Simulation summary

With transition-state theory on rev-vdW-DF2 on r2SCAN+rVV10 geometries, we obtain for one Ar atom in GeO2 in non-crystalline form (remark: not checked against measurements; a learned potential made the glass; uncertain by an order of magnitude or more; a real film may be far more permeable) a log10 of the permeability in mol/(m s Pa) (dilute gas, 25 °C, median over 5 cells) of -32.3, a log10 of the permeability in mol/(m s Pa) (dilute gas, 200 °C, median over 5 cells) of -25.6 and a log10 of the permeability in mol/(m s Pa) (dilute gas, 400 °C, median over 5 cells) of -22.2.
Calculations on the reaction Ta(NH3)Cp2* → Ta(NH3)(Cp)* + (Cp)* on N-terminated ε-TaN(10-11) with r2SCAN+rVV10//rev-vdW-DF2 (remark: this method puts whole depositions too far uphill) yield a reaction energy (each species adsorbed separately) of -0.88 eV.
With HSE06 on r2SCAN geometries, we obtain for an extra Sn atom in hydrogenated amorphous silicon carbonitride (SiCN:H) with 21% H (mean over cells' lowest sites) (remark: not checked against measurements; the glass is a bond-switching model; the guest binds to a flaw of the glass in some cells) a transition level above valence band (+2/0) of 1.55 eV.
With r2SCAN ΔSCF, we obtain for an In atom (neighbours O at 2.04, 2.15, 2.16 and 2.28 Å; H at 1.86 Å; nearest metal Ga at 3.23 Å; 1.86 Å from the defect) at an O vacancy holding two H (charge 0; as two H on metals; the missing O was bonded to 2 In, 1 Ga and 1 Zn; nearest metals In at 2.0 Å, In at 2.2 Å, Ga at 2.3 Å, Zn at 2.8 Å and Ga at 3.3 Å) in amorphous InGaZnO_x (In/Ga/Zn molar ratio 3/1/2) (remark: not checked against measurements; a learned potential made the glass; includes a lasting rearrangement of the glass) a core-level In 3d binding-energy shift (relative to its element's mean in the defect-free film) of 0.12 eV.
Calculations on the (Ca_Zr + V_O) complex in monoclinic zirconia (lowest-energy structure taken separately for each charge) with DD-r2SCAN (remark: not checked against measurements) yield a relaxation volume (charge 0) of 5.4 Å³, a slope of the formation energy with tensile biaxial strain in the (001) plane (charge 0) of -79 meV/% and a slope of the formation energy with tensile strain under uniaxial stress along [100] (charge 0) of -38 meV/%.
Calculations on wurtzite AlN with Mg on 25% of the cation sites and Zr on 25% of the cation sites, with the dopants confined to every second basal plane (stress-free, Al24Mg12Zr12N48 cell) with LDA yield a static permittivity perpendicular to c (at fixed strain) of 10.94 and a static permittivity along c (at fixed strain) of 13.51.
With r²SCAN, we obtain for a N_i center in C (carbon) [Fd-3m, #227] (charge 0, C2v symmetry, local vibrational mode: the 2nd highest of 2) a share of the mode's kinetic energy (on the defect's N) of 0.51, a share of the mode's kinetic energy (on a C 1.38 Å from the defect's N) of 0.25, a share of the mode's kinetic energy (on a C 1.39 Å from the defect's N) of 0.20 and an angle of the motion from a ⟨110⟩ direction (for the defect's N) of 1 degrees.
With ωB97X-D3(BJ), we obtain for the product complex of the gas-phase protolysis Ta((CH3)3CN)(N(CH3)2)3 + HCOOH → Ta((CH3)3CN)(N(CH3)2)2(HCOO) + HN(CH3)2 (spin singlet) an entropy at 298 K and 1 bar relative to the separated reactants of -189.0 J/(mol K) and a total Hirshfeld charge on the first reactant's atoms of 0.13 e.
With r²SCAN, we obtain for the (Sr_La + V_O) complex in hexagonal lanthanum oxide [P-3m1, #164] (net charge +1, at the O lattice position having 4 La atoms 2.37 to 2.45 Å away) (remark: such values missed their lab check, which had only other elements) an initial-state La 3d binding-energy shift from the perfect crystal (mean over 3 atoms 3.2 Å from the defect's centre) of 0.04 eV, an initial-state La 3d binding-energy shift from the perfect crystal (one atom 4.0 Å from the defect's centre) of 0.11 eV, an initial-state La 3d binding-energy shift from the perfect crystal (mean over 2 atoms 4.7 Å from the defect's centre) of 0.03 eV and an initial-state La 3d binding-energy shift from the perfect crystal (one atom 5.0 Å from the defect's centre) of 0.11 eV.
Calculations on monolayer TaOClBr in the NbOI2 structure, Cl on the upper side and Br on the lower side (after relaxation of an initially polar structure) with r2SCAN+rVV10 (remark: not checked against measurements; it has no polar well) yield a valence band maximum relative to the vacuum above (at X) of -6.039 eV and a conduction band minimum relative to the vacuum above (at Y) of -4.843 eV.
Calculations on an O atom (neighbours Zn at 1.83 Å (which has 3 O), In at 2.15 Å (6 O), In at 2.20 Å (6 O)) in low-density a-InGaZnO4 model with ρ = 4.75 g·cm⁻³ (no defects, quench #8, broadening = 1 eV, energy calibrated to expt. ZnO peak) with LAK with a full core hole on r2SCAN geometries (remark: not checked against measurements; a learned potential made the glass) yield a peak cross-section of the O K-edge absorption (1st of 3 peaks) of 0.87 Mb, a peak cross-section of the O K-edge absorption (2nd of 3 peaks) of 0.73 Mb and a peak cross-section of the O K-edge absorption (3rd of 3 peaks) of 0.46 Mb.
With optB88-vdW on rev-vdW-DF2 geometries, we obtain for an ordered monolayer of the silanetriol C18H40O3Si (O-H* + R-Si(OH)3 → O-Si(OH)2R* + H2O, R = octadecyl) on hydroxylated rutile SnO2(110), with 4.7 terminal OH and 4.7 bridging OH per nm² (Γ = 3.11 molecules nm⁻², 2/cell) (remark: this kind of calculation missed its lab check; sensitive to the slab's thickness; such changes were mostly too negative; the silanes aren't cross-linked) a change in work function on coating (the step in the vacuum level, with no band bending) of 0.34 eV.
With HSE06, we obtain for the (Ge_Al + Mg_Al) complex in α-alumina (lowest-energy structure taken separately for each charge) (remark: not checked against measurements) a relaxation volume (charge +1, Fermi level at the valence band top) of 6.8 Å³ and a relaxation volume (charge +1, Fermi level at the conduction band bottom) of 15.0 Å³.
Calculations on the aqueous cleavage of the Si-O bond of Si(OSiH3)(OH)2-OSiH3 (a cluster model of SiO2) by water (2 further explicit waters, in pure water, associative path) with B3LYP-D4/C-PCM (remark: this method missed its lab check) yield a Gibbs energy rise at 25 °C (between the two points that set ωB97M-V's barrier) of 100.7 kJ/mol.
With RPBE//r2SCAN+rVV10, we obtain for the reaction O-Ni(iPr-amd)* + N2H4 → O-Ni(NHNH2)* + HiPr-amd (co-reactant's ligand exchange; following O-H* + Ni(iPr-amd)2 → O-Ni(iPr-amd)* + HiPr-amd; the grafted Ni is bonded to one O and one OH of the surface; iPr-amd = N,N'-diisopropylacetamidinato) on OH-terminated α-cristobalite SiO2(101), 4.9 single SiOH/nm² (surface cell area 1.63 nm²) (remark: not checked against measurements; the reference surface isn't in its lowest form; the reference surface relaxed to a lower form; the surface rearranged as it relaxed) an adsorption energy before reaction (negative if bound) of -0.79 eV, a reaction energy (from the separated reactants to the separated products) of 0.03 eV, a reaction energy (from the separated reactants to the separated products, at the best site found) of -0.43 eV, a reaction energy (from the separated reactants to the adsorbed products, before desorption) of -0.46 eV and a desorption energy of the gaseous product of 0.49 eV.
With harmonic transition-state theory on rev-vdW-DF2, we obtain for the reaction Si2H6* → 2 SiH3* on Si-terminated NiSi2(111) precovered with 1.7 PF3 per nm² (1.15 nm² surface supercell) (remark: this method missed its lab check on clean surfaces' barriers; an adsorbed state may be short-lived; only an estimate, as no saddle converged) a log10 of the backward rate constant in s⁻¹ (300 °C, per site at unit coverages) of -4.5.
With r²SCAN, we obtain for an O atom (bonded to 4 Zn; 3.45 Å from the defect) at an O vacancy (charge +2; the missing O was bonded to 1 In and 3 Zn; nearest metals Zn at 2.0 Å, Zn at 2.2 Å, Zn at 2.5 Å, In at 2.6 Å and In at 3.3 Å) in amorphous In-Zn mixed oxide with a molar In-to-Zn ratio of 1:5 (remark: not checked against measurements; a learned potential made the glass; without the cell's charged background, about 0.2 eV higher per unit of positive charge; with the core hole its sign may differ) an initial-state O 1s binding-energy shift (relative to its element's mean in the defect-free film) of 0.48 eV and an initial-state O 1s binding-energy shift (relative to the same atom without the defect) of 0.06 eV.
With DD-r2SCAN, we obtain for the (Mg_Al + Mg_Al) complex in wurtzite aluminum nitride [P63mc, #186] (lowest-energy structure taken separately for each charge) (remark: not checked against measurements) a transition level above valence band (0/-1) of 0.97 eV, a pressure coefficient of the transition level's height above the valence band (0/-1) of -4 meV/GPa and a pressure coefficient of the transition level's depth below the conduction band (0/-1) of 48 meV/GPa.
With LAK on r2SCAN geometries, we obtain for O_N-doped cubic BN (F-43m) at 3.12% N-site occupancy (2.7×10^21 cm^-3) (periodically repeated neutral dopants, lattice constants fixed at the undoped r2SCAN values, no SOC) (remark: not checked against measurements) a Fermi level above the conduction band edge (undoped host with as many electrons in jellium) of 0.725 eV.
Calculations on a substrate-free Hf0.5Zr0.5O2 film with a thickness of 8 cation layers, cut parallel to the (101) plane of the polar Pca21 crystal (polar axis along c, alternating Hf and Zr planes, 1 HCl adsorbed per 37 Å² surface cell on each side) with r2SCAN+rVV10 (remark: not checked against measurements; it may have no barrier to the lower form; only metastable) yield a mean bond length in cation layer 1 (counted from the polarization's positive face) of 2.128 Å, a mean bond length in cation layer 2 (counted from the polarization's positive face) of 2.121 Å, a mean bond length in cation layer 3 (counted from the polarization's positive face) of 2.132 Å, a mean bond length in cation layer 4 (counted from the polarization's positive face) of 2.124 Å, a mean bond length in cation layer 5 (counted from the polarization's positive face) of 2.126 Å and a mean bond length in cation layer 6 (counted from the polarization's positive face) of 2.130 Å.
Calculations on dissolved Ga in RhAl [Pm-3m] (rich limits set by the pure elements or spontaneous vacancies, ignoring other compounds) with PBEsol on r2SCAN geometries (remark: the same calculation in r2SCAN missed its lab check) yield an equilibrium activation energy of diffusion by Al vacancies, from its most stable site (Rh-rich) of 2.08 eV and an equilibrium activation energy of diffusion by Al vacancies, from its most stable site (Al-rich) of 4.02 eV.
With r²SCAN, we obtain for the (10-10) surface plane of BN (boron nitride) [P63mc, #186] (wurtzite-type slab 19.8 Å thick, 1×1 in-plane cell, positions relaxed, sliced where the plane spacing is 1.47 Å, top and bottom each ending in B and N, values for N 0.58 Å under the highest surface atom) an outward displacement from the bulk site of 0.10 Å, a lateral displacement from the bulk site of 0.03 Å, a Bader charge of -2.25 e and a shortest N-B distance of 1.501 Å.
With rev-vdW-DF2, we obtain for an ordered monolayer of the phosphonic acid C8H19O3P (R-PO(OH)2 → RPO3H* + ½ H2, R = octyl) on bare WC(0001), ending in W (3.9 molecules per nm², 2 per cell) (remark: this kind of calculation missed its lab check; such changes were mostly too negative) a change in work function on coating of -2.72 eV.
Calculations on a neutral N atom on Si's site in hydrogen-terminated Si(001)-2×1 surface with an in-plane strain of −3.0% (2.22 nm² surface cell) with RPBE//r2SCAN+rVV10 (remark: r2SCAN+rVV10 missed its lab check; includes a rearrangement of the surface) yield a segregation energy from the ninth atomic layer to the top atomic layer (negative if favourable) of -0.70 eV, a segregation energy from the ninth atomic layer to the third atomic layer (between the dimer rows) (negative if favourable) of 0.26 eV, a segregation energy from the ninth atomic layer to the third atomic layer (under a dimer row) (negative if favourable) of -0.48 eV, a segregation energy from the ninth atomic layer to the fourth atomic layer (between the dimer rows) (negative if favourable) of 0.13 eV, a segregation energy from the ninth atomic layer to the fourth atomic layer (under a dimer row) (negative if favourable) of -0.32 eV and a segregation energy from the ninth atomic layer to the sixth atomic layer (negative if favourable) of 0.03 eV.